[rev-vdW-DF2] adsorbed RuOF2 on Ru(0001) (remark: this method missed its lab check on binding energies; some starts fell apart, so it may be short-lived): harmonic ΔG_ads at 200 °C, 10 Pa = -2.84 eV, harmonic ΔG_ads at 300 °C, 10 Pa = -2.56 eV, harmonic ΔG_ads at 400 °C, 10 Pa = -2.28 eV
[r2SCAN+rVV10//rev-vdW-DF2] adsorbed SiCl4 on Ir(111) (remark: the same calculation in rev-vdW-DF2 missed its lab check on binding energies): harmonic ΔG_ads at 200 °C, 10 Pa = 0.52 eV, harmonic ΔG_ads at 300 °C, 10 Pa = 0.75 eV, harmonic ΔG_ads at 400 °C, 10 Pa = 0.97 eV
[rev-vdW-DF2] CH3CH2CH3* on γ-TiAl(110) with Al termination (remark: this method missed its lab check on binding energies): harmonic ΔG_ads at 200 °C, 10 Pa = 0.81 eV, harmonic ΔG_ads at 300 °C, 10 Pa = 1.02 eV, harmonic ΔG_ads at 400 °C, 10 Pa = 1.22 eV
[optB88-vdW//rev-vdW-DF2] SiH3I adsorbed on Si-terminated C49-TiSi2(021) (axes a < c < b) (remark: the same calculation in rev-vdW-DF2 missed its lab check on binding energies; some starts fell apart, so it may be short-lived): harmonic ΔG_ads at 200 °C, 10 Pa = 0.84 eV, harmonic ΔG_ads at 300 °C, 10 Pa = 1.08 eV, harmonic ΔG_ads at 400 °C, 10 Pa = 1.32 eV
[r2SCAN+rVV10//rev-vdW-DF2] NO adsorbed on Mo/Si-terminated tetragonal MoSi2(110) (remark: the same calculation in rev-vdW-DF2 missed its lab check on binding energies; some starts fell apart, so it may be short-lived): harmonic ΔG_ads at 200 °C, 10 Pa = -1.99 eV, harmonic ΔG_ads at 300 °C, 10 Pa = -1.73 eV, harmonic ΔG_ads at 400 °C, 10 Pa = -1.47 eV
[RPBE//rev-vdW-DF2] adsorbed Al(CH3)Cl2 on Mo(321) (remark: the same calculation in rev-vdW-DF2 missed its lab check on binding energies; some starts fell apart, so it may be short-lived): harmonic ΔG_ads at 200 °C, 10 Pa = -0.46 eV, harmonic ΔG_ads at 300 °C, 10 Pa = -0.19 eV, harmonic ΔG_ads at 400 °C, 10 Pa = 0.08 eV
[rev-vdW-DF2] C2H4 adsorbed on Si-terminated PtSi(011) (axes b < a < c) (remark: this method missed its lab check on binding energies): harmonic ΔG_ads at 200 °C, 10 Pa = -0.51 eV, harmonic ΔG_ads at 300 °C, 10 Pa = -0.25 eV, harmonic ΔG_ads at 400 °C, 10 Pa = 0.00 eV
[r2SCAN+rVV10//rev-vdW-DF2] CH3C(CH2)NH2 on Si-terminated CoSi2(111) (remark: the same calculation in rev-vdW-DF2 missed its lab check on binding energies): harmonic ΔG_ads at 200 °C, 10 Pa = -0.11 eV, harmonic ΔG_ads at 300 °C, 10 Pa = 0.15 eV, harmonic ΔG_ads at 400 °C, 10 Pa = 0.41 eV
[rev-vdW-DF2] H2 adsorbed on Mo/N-terminated β-Mo2N(001) (remark: this method missed its lab check on binding energies): harmonic ΔG_ads at 200 °C, 10 Pa = 0.46 eV, harmonic ΔG_ads at 300 °C, 10 Pa = 0.66 eV, harmonic ΔG_ads at 400 °C, 10 Pa = 0.87 eV
[rev-vdW-DF2] adsorbed CH3C(O)CHO on Cu(111) (remark: this method missed its lab check on binding energies): harmonic ΔG_ads at 200 °C, 10 Pa = 0.31 eV, harmonic ΔG_ads at 300 °C, 10 Pa = 0.60 eV, harmonic ΔG_ads at 400 °C, 10 Pa = 0.89 eV
[RPBE//rev-vdW-DF2] RhCp(CO)2 adsorbed on Al/Rh-terminated RhAl(110) (remark: the same calculation in rev-vdW-DF2 missed its lab check on binding energies): harmonic ΔG_ads at 200 °C, 10 Pa = 0.40 eV, harmonic ΔG_ads at 300 °C, 10 Pa = 0.69 eV, harmonic ΔG_ads at 400 °C, 10 Pa = 0.98 eV
[optB88-vdW//rev-vdW-DF2] CH3CH2CH3 adsorbate on the Al/Ni-terminated NiAl(110) facet (remark: the same calculation in rev-vdW-DF2 missed its lab check on binding energies): harmonic ΔG_ads at 200 °C, 10 Pa = 0.71 eV, harmonic ΔG_ads at 300 °C, 10 Pa = 0.92 eV, harmonic ΔG_ads at 400 °C, 10 Pa = 1.13 eV
[optB88-vdW//rev-vdW-DF2] CpH adsorbed on Si-terminated IrSi(011) (axes b < a < c) (remark: the same calculation in rev-vdW-DF2 missed its lab check on binding energies): harmonic ΔG_ads at 200 °C, 10 Pa = -0.29 eV, harmonic ΔG_ads at 300 °C, 10 Pa = 0.00 eV, harmonic ΔG_ads at 400 °C, 10 Pa = 0.29 eV
[RPBE//rev-vdW-DF2] adsorbed AlH3 on Co(0001) (remark: the same calculation in rev-vdW-DF2 missed its lab check on binding energies; some starts fell apart, so it may be short-lived): harmonic ΔG_ads at 200 °C, 10 Pa = -0.43 eV, harmonic ΔG_ads at 300 °C, 10 Pa = -0.19 eV, harmonic ΔG_ads at 400 °C, 10 Pa = 0.05 eV
[rev-vdW-DF2] Al(CH3)2Cp adsorbed on Al-terminated Al3Ta(110) (remark: this method missed its lab check on binding energies; some starts fell apart, so it may be short-lived): harmonic ΔG_ads at 200 °C, 10 Pa = -0.02 eV, harmonic ΔG_ads at 300 °C, 10 Pa = 0.29 eV, harmonic ΔG_ads at 400 °C, 10 Pa = 0.59 eV
[RPBE//rev-vdW-DF2] Al(C2H5)F2 adsorbed on Al/Co-terminated CoAl(110) (remark: the same calculation in rev-vdW-DF2 missed its lab check on binding energies): harmonic ΔG_ads at 200 °C, 10 Pa = 0.46 eV, harmonic ΔG_ads at 300 °C, 10 Pa = 0.74 eV, harmonic ΔG_ads at 400 °C, 10 Pa = 1.01 eV